Relaxed structures from a DFT study of these cases:
- an O vacancy with added 2 H near the interface of amorphous HfO2 on amorphous SiO2
- an O vacancy near the interface of amorphous HfO2 on amorphous SiO2

They can include metastable forms and reference structures, such as a clean host or a free molecule. Learned potentials proposed many of the starting structures, and made any amorphous part.

A periodic cell (H2Hf40O149Si35, charge +4), relaxed in r2SCAN:
226
Lattice="11 0 0 0 11 0 0 0 24.3671" pbc="T T T"
Si 8.047 2.378 0.226
O 7.123 3.768 0.276
Hf 3.298 10.687 0.262
O 0.809 8.621 0.407
O 1.268 3.253 0.591
O 7.062 1.256 0.945
Hf 4.383 7.53 0.933
O 9.374 2.818 1.095
Hf 10.722 4.667 1.061
O 8.884 5.82 1.154
O 6.298 8.024 1.231
Hf 10.828 10.207 1.224
O 1.614 0.183 1.427
O 9.075 8.676 1.355
Hf 7.303 10.033 1.449
O 9.134 0.136 1.941
O 3.942 0.822 1.939
O 3.397 9.158 1.916
Hf 2.242 2.102 2.098
O 0.677 5.882 2.33
O 4.201 3.27 2.503
O 3.51 6.593 2.545
Hf 5.706 1.869 2.586
Hf 7.868 4.899 2.631
O 5.822 10.689 2.828
O 0.254 8.984 2.916
O 7.447 2.951 3.007
O 0.315 1.602 3.075
Hf 9.322 1.874 3.073
O 9.768 4.21 3.161
Hf 1.716 7.548 3.242
O 7.647 9.142 3.297
Hf 9.398 8.194 3.379
O 1.721 3.586 3.5
Hf 3.663 10.398 3.5
O 5.998 5.245 3.564
Hf 3.928 4.906 3.715
O 8.242 6.464 3.934
O 2.767 1.117 4.192
O 8.25 0.548 4.309
Hf 0.31 4.984 4.373
O 5.61 1.554 4.537
O 10.918 7.06 4.489
O 2.76 8.724 4.524
O 2.172 5.926 4.684
Hf 6.653 10.136 4.725
Hf 1.128 2.039 5.033
O 9.959 2.402 5.173
O 4.645 10.247 5.217
Hf 6.625 6.282 5.297
O 6.044 8.212 5.269
O 9.402 9.046 5.274
O 3.816 3.705 5.422
O 4.55 6.184 5.585
O 0.3 0.198 5.676
Hf 9.232 0.268 6.011
Hf 4.323 1.791 6
O 1.146 3.854 5.99
O 10.015 5.314 6.035
Hf 4.129 8.328 6.145
Hf 9.973 7.39 6.325
O 7.375 4.759 6.507
Hf 8.982 3.596 6.579
Hf 2.773 5.129 6.636
O 7.357 10.473 6.614
O 2.313 1.583 6.793
O 8.014 7.168 6.859
O 8.247 1.774 6.993
O 0.549 8.21 7.235
O 2.844 9.727 7.313
Hf 0.961 10.263 7.287
O 4.844 0.387 7.435
O 5.748 2.597 7.368
O 3.13 7.009 7.484
O 9.924 10.422 7.814
Hf 6.746 0.769 8.022
O 1.134 5.585 7.998
O 5.074 8.639 7.956
O 3.396 3.82 8.121
O 9.789 3.405 8.419
O 5.532 5.695 8.459
Hf 7.599 6.153 8.535
Hf 2.096 2.28 8.722
O 0.975 0.559 8.921
Hf 5.341 3.711 8.926
Hf 1.704 7.445 8.922
Hf 4.081 10.294 8.937
O 9.562 6.428 9.153
O 7.406 4.24 9.335
Hf 10.87 4.817 9.305
O 8.353 0.829 9.39
Hf 4.765 7.317 9.445
O 3.636 1.447 9.508
O 6.075 10.396 9.538
O 3.125 8.646 9.685
O 0.39 8.956 9.693
O 6.891 7.512 9.788
Hf 10.13 10.858 9.752
O 6.182 2.183 10.11
O 1.382 3.646 10.108
O 3.209 6.136 10.088
Hf 8.257 2.625 10.255
O 0.771 6.261 10.612
O 9 9.326 10.624
O 10.188 1.629 10.9
Hf 10.257 7.714 10.877
O 4.264 3.853 11.018
Hf 7.007 9.322 10.961
O 9.62 4.205 11.073
O 5.085 8.326 11.296
O 3.952 10.643 11.28
Hf 4.394 1.638 11.478
Hf 2.353 5.034 11.482
H 9.233 5.03 11.492
H 4.863 4.214 11.695
O 8.956 6.559 12.005
O 7.288 10.954 12.027
Si 4.152 9.316 12.209
O 2.662 2.062 12.319
O 8.151 2.4 12.387
O 0.166 8.137 12.529
Hf 10.253 2.729 12.576
Si 7.151 1.212 13.012
O 5.648 1.791 12.96
O 0.754 4.214 13.013
O 3.334 5.788 13.022
O 7.227 8.203 12.97
O 2.914 8.637 12.985
Si 8.355 7.077 13.405
O 5.204 9.772 13.389
O 0.361 1.556 13.604
Si 1.975 1.466 13.678
O 2.332 10.915 13.819
Si 10.99 7.797 14.092
Si 6.108 8.664 14.147
O 7.689 5.86 14.226
O 9.594 4.096 14.265
O 5.272 7.3 14.314
Si 2.365 9.402 14.34
Si 4.232 6.026 14.359
O 9.391 7.873 14.367
O 7.665 0.85 14.485
O 5.031 4.618 14.548
Si 0.202 4.704 14.502
O 0.391 6.283 14.516
O 2.615 2.292 14.887
O 0.941 8.841 14.859
Si 8.314 4.72 15.196
O 7.018 9.368 15.278
O 3.41 9.272 15.557
O 7.142 3.741 15.711
O 3.398 6.285 15.728
Si 7.681 10.821 15.736
Si 5.514 3.896 15.936
O 0.645 4.015 15.86
O 4.827 2.456 16.214
Si 3.27 2.022 16.349
O 9.191 10.87 16.32
O 9.146 5.334 16.413
O 2.96 0.508 16.777
O 0.194 1.542 16.809
O 6.754 0.338 16.934
Si 3.326 9.964 17.029
Si 0.823 3.02 17.148
O 5.04 4.852 17.166
Si 4.153 6.227 17.182
O 2.422 2.945 17.378
O 5.23 7.423 17.389
Si 9.968 0.703 17.491
O 4.708 9.972 17.783
Si 8.874 5.733 17.97
O 7.548 6.592 18.013
O 2.357 9.078 17.957
Si 6.159 10.463 18.147
O 9.091 1.846 18.279
O 3.059 6.473 18.341
O 7.001 9.104 18.439
O 0.084 3.548 18.485
O 10.126 6.599 18.46
Si 6.413 7.59 18.493
O 10.4 10.64 18.629
O 8.633 4.393 18.83
Si 2.579 7.88 19.037
Si 9.626 3.152 19.1
O 6.069 0.376 19.446
O 1.167 7.643 19.701
Si 10.636 7.255 19.835
O 5.933 7.178 19.99
Si 9.908 10.219 20.118
O 3.616 8.323 20.218
O 9.822 8.609 20.216
O 8.464 10.836 20.498
Si 7.043 0.573 20.692
O 9.669 2.914 20.717
O 7.196 2.163 20.869
O 10.498 6.142 21.02
Si 4.761 7.534 21.055
O 10.994 10.844 21.155
Si 8.369 2.895 21.682
O 4.08 6.208 21.702
O 6.297 10.995 21.998
O 7.872 4.359 22.155
O 5.436 8.486 22.217
O 1.165 7.478 22.471
Si 0.51 0.313 22.59
O 1.057 1.853 22.591
Si 10.795 6.552 22.553
O 2.673 4.058 22.787
O 5.266 4.148 22.812
Si 3.943 5.1 22.888
Si 6.109 9.753 22.97
O 1.82 10.271 22.958
O 8.54 2.062 23.09
O 9.555 7.436 23.062
Si 6.725 4.643 23.264
Si 1.688 8.621 23.444
Si 2.031 2.768 23.518
O 10.978 5.337 23.619
O 6.74 6.186 23.641
O 7.513 9.38 23.737
O 10.508 0.017 23.797
O 3.256 8.569 23.866
O 3.091 1.733 24.196
O 3.931 5.888 24.299
Hf 8.118 7.431 24.328
O 5.262 10.271 24.285

A periodic cell (H2Hf40O149Si35, charge +3, net moment 1 μB), relaxed in r2SCAN:
226
Lattice="11 0 0 0 11 0 0 0 24.3671" pbc="T T T"
Si 8.04 2.369 0.221
O 7.12 3.771 0.265
Hf 3.301 10.669 0.275
O 0.783 8.625 0.423
O 1.24 3.256 0.613
O 7.041 1.255 0.927
Hf 4.367 7.516 0.971
O 9.366 2.796 1.083
Hf 10.693 4.672 1.079
O 8.848 5.827 1.119
O 6.288 8.009 1.245
Hf 10.824 10.194 1.294
O 9.055 8.655 1.389
O 1.636 0.125 1.498
Hf 7.325 10.04 1.476
O 9.112 0.139 1.944
O 3.939 0.823 1.94
O 3.474 9.181 1.889
Hf 2.223 2.081 2.118
O 0.655 5.86 2.352
O 4.178 3.259 2.515
Hf 5.696 1.857 2.574
Hf 7.813 4.897 2.584
O 3.459 6.594 2.576
O 5.829 10.697 2.804
O 7.426 2.952 2.987
O 0.221 8.917 2.965
O 0.302 1.563 3.068
Hf 9.329 1.9 3.097
O 9.725 4.268 3.072
Hf 1.648 7.45 3.335
Hf 9.36 8.137 3.418
O 7.671 9.191 3.358
O 1.683 3.563 3.54
O 5.958 5.25 3.547
Hf 3.61 10.388 3.493
Hf 3.905 4.889 3.729
O 8.191 6.442 3.904
O 2.751 1.127 4.163
O 8.349 0.582 4.359
O 5.666 1.514 4.533
Hf 0.222 4.865 4.462
O 2.74 8.722 4.513
O 10.851 6.967 4.554
O 2.114 5.872 4.728
Hf 6.598 10.211 4.733
O 10.086 2.794 5.041
Hf 1.138 2.049 5.06
O 6.004 8.248 5.227
O 4.593 10.299 5.218
Hf 6.602 6.305 5.287
O 9.422 8.959 5.327
O 3.839 3.69 5.414
O 4.525 6.193 5.566
O 0.237 0.266 5.687
Hf 4.362 1.77 5.996
O 1.224 3.817 6.1
Hf 9.202 10.968 6.071
O 10.029 5.278 6.193
Hf 4.122 8.354 6.156
Hf 10.018 7.333 6.444
O 7.346 4.765 6.475
Hf 8.916 3.554 6.585
O 7.291 10.444 6.625
Hf 2.818 5.137 6.658
O 2.339 1.504 6.774
O 8.007 7.169 6.825
O 8.43 1.652 6.893
O 0.627 8.248 7.243
O 5.798 2.651 7.299
O 2.894 9.754 7.294
Hf 1.03 10.333 7.264
O 4.894 0.455 7.458
O 3.179 7.028 7.513
O 5.109 8.662 7.937
O 10 10.286 7.851
O 1.173 5.634 7.975
Hf 6.826 0.892 8.079
O 3.447 3.804 8.114
O 5.531 5.739 8.405
O 9.704 3.403 8.451
Hf 7.589 6.188 8.533
Hf 2.12 2.294 8.686
O 0.977 0.579 8.89
Hf 5.425 3.73 8.895
Hf 1.728 7.474 8.939
Hf 4.144 10.332 8.93
O 9.607 6.489 9.041
Hf 10.877 4.831 9.228
O 8.409 0.704 9.415
Hf 4.771 7.344 9.424
O 3.602 1.425 9.517
O 7.37 4.372 9.465
O 6.107 10.415 9.533
O 3.153 8.691 9.668
O 6.902 7.542 9.775
O 0.429 8.942 9.764
Hf 10.184 10.815 9.787
O 1.381 3.659 10.046
O 6.144 2.163 10.093
Hf 8.313 2.623 10.109
O 3.212 6.175 10.104
O 0.766 6.228 10.573
O 9.038 9.301 10.688
O 10.252 1.614 10.867
Hf 10.272 7.68 10.883
Hf 7.034 9.349 10.942
O 4.277 3.882 10.979
O 9.668 4.233 11.013
O 5.105 8.353 11.29
O 3.992 10.677 11.292
H 9.246 5.031 11.439
Hf 4.428 1.674 11.462
Hf 2.353 5.022 11.462
H 4.882 4.26 11.64
O 8.936 6.551 11.989
O 7.277 10.939 12.058
Si 4.174 9.341 12.204
O 2.68 2.123 12.307
O 8.175 2.377 12.366
Hf 10.229 2.745 12.501
O 0.216 8.036 12.529
Si 7.168 1.226 13.008
O 5.665 1.81 12.962
O 0.749 4.253 12.991
O 3.326 5.79 13.014
O 7.221 8.204 12.97
O 2.914 8.67 12.957
Si 8.347 7.077 13.39
O 5.196 9.777 13.416
Si 1.971 1.508 13.645
O 0.36 1.617 13.576
O 2.301 10.946 13.79
Si 0.002 7.769 14.096
Si 6.109 8.665 14.145
O 9.586 4.113 14.249
O 7.679 5.873 14.23
Si 4.223 6.03 14.346
O 5.266 7.303 14.317
O 9.398 7.87 14.339
Si 2.348 9.432 14.303
O 7.665 0.855 14.493
O 5.023 4.622 14.542
Si 0.195 4.696 14.487
O 0.392 6.274 14.586
O 0.929 8.857 14.829
O 2.619 2.298 14.878
Si 8.313 4.726 15.184
O 7.022 9.362 15.283
O 3.381 9.291 15.532
O 7.138 3.747 15.703
O 3.393 6.285 15.722
Si 7.687 10.818 15.731
O 0.628 3.986 15.841
Si 5.511 3.896 15.923
O 4.828 2.455 16.21
Si 3.268 2.026 16.336
O 9.196 10.851 16.328
O 9.134 5.334 16.414
O 2.958 0.515 16.782
O 0.2 1.524 16.814
O 6.773 0.33 16.945
Si 3.317 9.966 17.009
Si 0.819 3.008 17.134
O 5.034 4.847 17.159
Si 4.145 6.22 17.174
O 2.419 2.948 17.368
O 5.222 7.412 17.398
Si 9.972 0.69 17.494
O 4.711 9.961 17.741
O 2.362 9.076 17.949
Si 8.867 5.726 17.969
O 7.54 6.582 18.03
Si 6.153 10.451 18.14
O 9.09 1.837 18.272
O 3.049 6.466 18.333
O 0.082 3.538 18.475
O 10.118 6.594 18.464
Si 6.4 7.575 18.506
O 6.983 9.09 18.459
O 10.416 10.647 18.648
O 8.632 4.383 18.827
Si 2.576 7.876 19.028
Si 9.625 3.143 19.093
O 6.043 0.361 19.442
O 1.162 7.643 19.692
Si 10.632 7.253 19.837
O 5.916 7.152 20
Si 9.904 10.219 20.13
O 3.612 8.313 20.213
O 9.82 8.608 20.215
O 8.45 10.831 20.473
Si 7.032 0.569 20.676
O 9.665 2.904 20.71
O 7.192 2.16 20.842
O 10.492 6.145 21.024
Si 4.75 7.528 21.066
O 10.958 10.837 21.203
Si 8.359 2.887 21.67
O 4.061 6.213 21.729
O 6.305 10.998 21.992
O 7.859 4.351 22.137
O 5.434 8.496 22.206
O 1.14 7.491 22.477
Si 0.496 0.309 22.632
O 1.036 1.854 22.608
Si 10.773 6.56 22.562
O 2.663 4.05 22.809
O 5.257 4.145 22.806
Si 3.932 5.094 22.91
Si 6.107 9.761 22.969
O 1.812 10.267 22.978
O 8.52 2.055 23.078
O 9.531 7.449 23.053
Si 6.719 4.644 23.251
Si 2.002 2.77 23.547
Si 1.67 8.617 23.467
O 10.959 5.347 23.624
O 6.731 6.189 23.614
O 7.502 9.389 23.75
O 10.523 0.025 23.864
O 3.239 8.54 23.88
O 3.047 1.725 24.23
O 3.934 5.865 24.328
Hf 8.099 7.435 24.331
O 5.243 10.29 24.255

A periodic cell (H2Hf40O149Si35, charge +2), relaxed in r2SCAN:
226
Lattice="11 0 0 0 11 0 0 0 24.3671" pbc="T T T"
O 6.954 3.692 0.141
Hf 7.996 7.362 0.097
Si 7.906 2.369 0.191
Hf 3.237 10.8 0.156
O 0.66 8.735 0.445
O 1.128 3.261 0.529
Hf 4.298 7.667 0.804
O 6.955 1.256 0.965
O 9.263 2.799 1.018
Hf 10.586 4.657 1.101
O 1.567 0.277 1.218
O 6.217 8.057 1.206
Hf 10.756 10.379 1.276
O 8.713 5.834 1.413
O 8.986 8.717 1.371
Hf 7.219 10.08 1.46
O 3.946 0.909 1.803
O 3.317 9.267 1.859
O 8.993 0.157 1.962
Hf 2.189 2.116 2.003
O 0.66 5.917 2.235
O 3.484 6.744 2.416
O 4.199 3.41 2.46
Hf 5.649 1.976 2.629
O 0.179 1.491 2.909
O 0.21 9.153 2.926
O 5.776 10.79 2.895
Hf 9.241 1.915 3.045
O 7.373 3.04 2.952
Hf 7.914 4.999 3.131
Hf 1.676 7.685 3.145
O 9.834 4.158 3.176
O 1.563 3.52 3.338
O 7.55 9.206 3.31
Hf 9.342 8.333 3.386
Hf 3.698 10.476 3.446
Hf 4.059 5.127 3.576
O 6.014 5.559 3.567
O 2.549 1.043 3.865
O 8.182 0.644 4.349
Hf 0.429 5.032 4.266
O 8.375 6.698 4.264
O 10.97 7.149 4.375
O 2.246 6.017 4.531
O 2.761 8.785 4.466
O 5.445 1.682 4.6
Hf 6.644 10.2 4.811
Hf 1.133 2.035 4.915
O 9.999 2.363 5.127
O 4.646 10.256 5.21
O 3.984 3.916 5.267
O 9.332 9.138 5.299
O 7.642 4.464 5.399
O 6.168 8.252 5.409
O 4.529 6.348 5.492
Hf 6.611 6.286 5.642
O 0.296 0.232 5.669
O 1.371 3.906 5.742
Hf 9.217 0.373 6.032
O 10.216 5.314 5.972
Hf 4.177 8.418 6.06
Hf 9.934 7.358 6.173
Hf 4.532 2.228 6.262
O 2.495 1.604 6.533
Hf 9.088 3.657 6.48
Hf 2.864 5.217 6.471
O 7.319 10.707 6.677
O 8.146 6.873 6.997
O 0.523 8.216 7.075
O 8.469 1.859 7.184
Hf 0.876 10.237 7.234
O 6.006 2.92 7.546
O 3.374 7.042 7.477
O 2.764 9.696 7.479
O 4.927 0.643 7.579
O 1.307 5.688 7.788
O 5.154 8.901 7.811
O 9.838 10.35 7.804
O 0.155 3.108 7.863
O 3.492 3.741 7.896
O 6 5.827 7.94
Hf 6.842 1.004 8.209
Hf 1.951 2.29 8.382
O 8.941 4.325 8.414
Hf 1.802 7.592 8.625
O 0.87 0.584 8.784
Hf 7.91 6.096 8.875
Hf 10.982 4.717 8.977
Hf 4.118 10.405 8.982
O 9.932 6.604 9.134
Hf 5.231 4.051 9.158
Hf 5.068 7.488 9.191
O 3.34 1.33 9.545
O 0.512 9.028 9.637
O 6.232 10.472 9.574
O 8.557 1.155 9.692
O 7.051 7.676 9.74
O 3.324 8.505 9.693
Hf 10.142 10.785 9.716
O 4.17 5.819 9.817
O 6.022 2.268 10.065
O 6.999 4.657 10.103
O 1.316 6.337 10.227
Hf 8.098 2.964 10.551
O 9.195 9.272 10.742
O 10.07 3.663 10.761
Hf 10.537 7.611 10.802
O 3.932 3.745 10.997
Hf 7.142 9.373 11.005
O 5.215 8.4 11.308
O 4.114 10.698 11.261
Hf 4.271 1.788 11.396
Hf 2.952 5.513 11.362
O 10.868 0.847 11.476
Hf 0.661 2.776 11.478
O 8.988 6.564 11.684
H 0.053 0.282 12.245
Si 4.279 9.404 12.226
O 7.368 10.893 12.218
O 1.447 4.452 12.267
O 7.917 2.467 12.391
O 2.39 1.797 12.463
O 0.608 7.263 12.453
O 5.496 1.648 12.915
O 2.835 9.075 12.902
O 7.376 8.116 12.966
Si 7.057 1.242 13.054
H 1.13 4.946 13.07
O 3.658 6.236 13.067
Si 8.441 6.857 13.158
O 5.277 9.662 13.506
O 7.738 5.631 13.944
Si 1.806 1.495 13.968
Si 0.216 7.098 13.995
O 1.257 10.943 13.964
O 0.621 2.677 14.057
O 9.632 7.382 14.139
Si 6.351 8.659 14.178
Si 2.022 9.486 14.261
O 0.501 5.478 14.399
Si 4.408 6.191 14.505
O 7.51 1.011 14.59
O 5.594 7.316 14.644
O 9.427 3.808 14.701
O 4.94 4.661 14.702
O 1.033 8.285 14.738
Si 0.002 3.969 14.938
O 2.865 1.765 15.101
Si 8.246 4.787 15.244
O 7.336 9.426 15.199
O 3.049 9.746 15.452
Si 7.862 10.905 15.7
O 3.495 6.488 15.832
O 7.072 3.95 15.949
O 9.437 0.016 16.107
Si 5.464 3.942 16.075
O 4.982 2.422 16.324
O 8.934 5.744 16.349
O 0.426 3.864 16.465
Si 3.485 1.902 16.596
Si 3.47 9.97 16.988
O 7.131 0.2 17.102
O 0.518 1.292 17.074
O 5.043 9.707 17.085
O 4.822 4.763 17.316
Si 4.086 6.207 17.338
O 3.327 0.523 17.379
Si 10.092 0.592 17.487
Si 0.999 2.788 17.547
O 2.597 2.938 17.465
O 5.265 7.23 17.718
Si 8.965 5.768 17.972
O 2.605 9.041 17.955
Si 6.248 10.22 18.014
O 9.254 1.772 18.236
O 2.934 6.453 18.442
O 10.194 6.692 18.442
O 7.585 6.334 18.515
O 7.049 8.902 18.513
O 9.053 4.296 18.581
O 10.248 10.417 18.58
Si 6.463 7.415 18.776
O 0.376 3.114 18.994
Si 2.584 7.909 19.111
Si 9.756 3.001 19.182
O 5.811 0.066 19.315
O 1.128 7.851 19.734
Si 10.63 7.304 19.872
Si 9.728 10.166 20.104
O 5.959 7.18 20.289
O 3.641 8.359 20.267
O 9.717 8.569 20.317
O 8.245 10.744 20.352
Si 6.786 0.394 20.562
O 9.41 2.799 20.74
O 6.925 1.986 20.754
O 10.489 6.157 21.018
O 10.728 10.938 21.121
Si 4.671 7.515 21.199
Si 8.056 2.756 21.618
O 3.856 6.204 21.66
O 6.088 10.787 21.88
O 7.555 4.242 21.992
O 0.867 1.899 22.53
O 0.981 7.521 22.543
O 5.272 8.355 22.473
Si 0.298 0.366 22.564
Si 10.631 6.565 22.591
O 2.446 4.135 22.736
O 5.04 4.181 22.809
Si 3.734 5.136 22.884
O 1.605 10.322 22.86
O 8.282 1.962 23.028
Si 6.042 9.682 23.024
O 9.352 7.393 23.076
Si 6.542 4.604 23.212
Si 1.854 2.809 23.45
Si 1.492 8.725 23.456
O 10.77 5.334 23.641
O 6.677 6.138 23.612
O 7.46 9.368 23.742
O 10.334 0.079 23.8
O 3.077 8.707 23.812
O 3.004 1.809 24.024
O 3.758 5.994 24.245
O 5.207 10.261 24.31

A periodic cell (H2Hf40O149Si35, charge +2), relaxed in r2SCAN:
226
Lattice="11 0 0 0 11 0 0 0 24.3671" pbc="T T T"
O 6.963 3.69 0.122
Hf 8.002 7.363 0.083
Si 7.913 2.367 0.182
Hf 3.24 10.793 0.172
O 1.127 3.262 0.531
O 0.678 8.721 0.456
Hf 4.302 7.656 0.808
O 6.962 1.258 0.967
O 9.264 2.8 1.021
Hf 10.586 4.657 1.103
O 1.562 0.273 1.232
O 6.219 8.051 1.196
Hf 10.754 10.362 1.267
O 8.707 5.832 1.408
O 8.994 8.713 1.369
Hf 7.221 10.081 1.454
O 3.942 0.905 1.819
O 3.327 9.269 1.866
O 8.999 0.152 1.958
Hf 2.187 2.117 2.006
O 0.643 5.926 2.246
O 3.47 6.74 2.417
O 4.193 3.402 2.457
Hf 5.645 1.971 2.638
O 0.174 1.505 2.926
O 0.203 9.151 2.935
O 5.777 10.79 2.899
Hf 9.233 1.915 3.041
O 7.366 3.039 2.954
Hf 7.905 4.998 3.118
O 9.823 4.16 3.18
Hf 1.67 7.687 3.153
O 1.562 3.533 3.336
O 7.541 9.19 3.296
Hf 9.337 8.325 3.385
Hf 3.691 10.476 3.457
Hf 4.04 5.116 3.567
O 5.999 5.547 3.565
O 2.541 1.045 3.878
O 8.17 0.637 4.339
Hf 0.41 5.036 4.273
O 8.357 6.69 4.257
O 10.956 7.152 4.395
O 2.231 6.019 4.53
O 2.762 8.781 4.473
O 5.426 1.692 4.611
Hf 6.645 10.181 4.8
Hf 1.114 2.037 4.912
O 9.979 2.366 5.133
O 4.649 10.252 5.215
O 3.968 3.92 5.269
O 9.296 9.136 5.302
O 7.622 4.456 5.414
O 6.162 8.246 5.414
O 4.513 6.353 5.489
Hf 6.594 6.272 5.625
O 0.277 0.236 5.687
O 1.356 3.906 5.741
Hf 9.201 0.377 6.025
O 10.19 5.317 5.983
Hf 4.182 8.421 6.073
Hf 9.913 7.365 6.187
Hf 4.506 2.231 6.272
O 2.462 1.596 6.547
Hf 9.073 3.657 6.497
Hf 2.855 5.235 6.456
O 7.303 10.693 6.67
O 8.114 6.854 6.993
O 0.483 8.272 7.076
O 8.421 1.863 7.154
Hf 0.852 10.283 7.282
O 3.368 7.041 7.485
O 2.728 9.69 7.505
O 4.89 0.628 7.572
O 5.95 2.912 7.587
O 1.26 5.75 7.715
O 5.13 8.893 7.841
O 9.811 10.404 7.826
O 0.118 3.133 7.85
O 3.445 3.767 7.898
O 5.946 5.824 7.974
Hf 6.813 0.982 8.175
Hf 1.922 2.319 8.382
O 8.921 4.305 8.459
Hf 1.793 7.641 8.598
O 0.838 0.625 8.862
Hf 10.997 4.784 8.921
Hf 7.873 6.087 8.871
Hf 4.105 10.403 8.998
O 9.886 6.63 9.129
Hf 5.144 4.088 9.199
Hf 5.027 7.466 9.23
O 8.485 1.173 9.648
O 3.316 1.355 9.552
O 0.493 9.069 9.63
O 6.224 10.483 9.572
O 3.296 8.521 9.706
Hf 10.111 10.818 9.746
O 7.038 7.665 9.755
O 4.088 5.826 9.87
O 5.986 2.289 10.115
O 6.943 4.67 10.118
O 1.255 6.373 10.159
Hf 7.976 2.939 10.518
O 9.177 9.268 10.74
Hf 10.557 7.632 10.798
O 9.982 3.893 10.929
O 3.856 3.735 11.018
Hf 7.127 9.37 11.001
O 5.206 8.394 11.287
O 4.13 10.703 11.252
Hf 4.271 1.795 11.406
Hf 0.817 2.807 11.45
O 10.586 1.068 11.463
H 9.79 4.689 11.479
Hf 2.81 5.536 11.454
O 9.056 6.449 11.694
H 9.92 0.959 12.159
O 1.36 4.449 12.166
Si 4.288 9.404 12.216
O 7.427 10.906 12.2
O 2.352 1.742 12.428
O 7.924 2.454 12.376
O 0.675 7.248 12.414
O 5.504 1.631 12.921
O 7.414 8.085 12.924
O 2.857 9.081 12.891
Si 7.063 1.23 13.057
O 3.648 6.241 13.105
Si 8.488 6.834 13.155
O 5.338 9.656 13.456
Si 1.782 1.462 13.966
O 7.76 5.639 13.955
Si 0.288 7.054 13.969
O 1.284 10.913 14.023
O 0.629 2.651 14.053
O 9.695 7.388 14.079
Si 6.389 8.636 14.146
Si 2.051 9.468 14.267
O 0.548 5.519 14.483
Si 4.428 6.184 14.519
O 7.543 0.994 14.582
O 5.616 7.314 14.62
O 9.484 3.854 14.662
O 4.98 4.659 14.7
O 1.078 8.258 14.718
Si 0.075 4.005 14.892
O 2.907 1.761 15.036
Si 8.289 4.784 15.243
O 7.374 9.406 15.162
O 3.121 9.68 15.433
Si 7.891 10.879 15.689
O 7.119 3.914 15.92
O 3.557 6.479 15.87
Si 5.51 3.918 16.058
O 9.461 10.989 16.101
O 5.019 2.397 16.279
O 0.445 3.828 16.437
O 8.918 5.76 16.366
Si 3.517 1.879 16.537
Si 3.509 9.934 16.971
O 7.146 0.165 17.083
O 0.552 1.256 17.057
O 5.074 9.647 17.114
O 3.372 0.496 17.317
O 4.877 4.719 17.319
O 2.631 2.905 17.419
Si 4.166 6.176 17.36
Si 10.129 0.563 17.476
Si 1.031 2.763 17.509
O 5.376 7.168 17.723
Si 9.018 5.749 17.983
O 2.628 9.027 17.951
Si 6.283 10.187 18.017
O 9.288 1.735 18.237
O 10.273 6.65 18.434
O 3.026 6.445 18.473
O 7.104 8.886 18.529
O 9.1 4.26 18.551
O 7.688 6.331 18.629
O 10.282 10.387 18.571
Si 6.535 7.395 18.812
O 0.42 3.079 18.969
Si 2.633 7.901 19.112
Si 9.803 2.972 19.166
O 5.854 0.048 19.312
O 1.183 7.817 19.746
Si 10.681 7.277 19.865
Si 9.766 10.142 20.096
O 5.99 7.181 20.316
O 3.68 8.377 20.269
O 9.767 8.544 20.306
O 8.284 10.717 20.364
Si 6.827 0.378 20.557
O 6.97 1.97 20.742
O 9.453 2.788 20.73
O 10.518 6.14 21.022
O 10.766 10.918 21.114
Si 4.692 7.522 21.207
Si 8.096 2.747 21.605
O 3.863 6.218 21.67
O 6.114 10.787 21.877
O 7.586 4.231 21.975
O 0.884 1.89 22.535
O 0.995 7.517 22.55
O 5.282 8.36 22.489
Si 0.317 0.355 22.56
Si 10.643 6.562 22.589
O 2.464 4.13 22.744
O 5.061 4.182 22.778
Si 3.754 5.133 22.879
O 1.625 10.316 22.876
O 8.308 1.96 23.025
Si 6.051 9.691 23.026
O 9.366 7.396 23.071
Si 6.564 4.599 23.185
Si 1.863 2.808 23.456
Si 1.507 8.716 23.464
O 10.774 5.336 23.648
O 6.702 6.133 23.586
O 7.468 9.374 23.749
O 10.345 0.063 23.791
O 3.09 8.697 23.823
O 3.005 1.809 24.051
O 3.79 5.975 24.252
O 5.216 10.279 24.309
